1. bare (111)-oriented rhodium surface, ordered monolayer of the thiol C6H6S (R-SH → RS* + ½ H2, R = phenyl), 4.02 molecules per nm², 2 per cell: BEEF-vdW on rev-vdW-DF2 geometries (remark: this kind of calculation missed its lab check; such changes were mostly too negative; a ring has leant over, and binds through its carbons) work function difference (coated minus uncoated) -1.70 eV
2. HfO2(-111) (monoclinic, clean surface), ordered monolayer of the phosphonic acid C7H9O3P (R-PO(OH)2 → RPO3H* + H*, R = benzyl, H* on a surface anion), 4.58 molecules per nm², 2 per cell: r²SCAN+rVV10 on rev-vdW-DF2 geometries (remark: this kind of calculation missed its lab check; such changes were mostly too negative; a proton has passed between the heads, so the equation gives their average form) vacuum level shift ΔE_vac on coating, excluding band bending -1.13 eV
3. bare NiAl(110), ordered monolayer of the thiol C12H10S (R-SH → RS* + ½ H2, R = biphenyl-4-yl), 3.46 molecules per nm², 2 per cell: r²SCAN+rVV10 on rev-vdW-DF2 geometries (remark: this kind of calculation missed its lab check; such changes were mostly too negative) work function difference (coated minus uncoated) -1.33 eV
4. bare (111)-oriented aluminum surface, ordered monolayer of the alcohol C12H26O (R-OH → RO* + ½ H2, R = dodecyl), 4.15 molecules per nm², 2 per cell: optB88-vdW on rev-vdW-DF2 geometries (remark: this kind of calculation missed its lab check; such changes were mostly too negative; noisy by about 0.05 eV; a thicker slab binds a little more weakly) work function difference (coated minus uncoated) -0.81 eV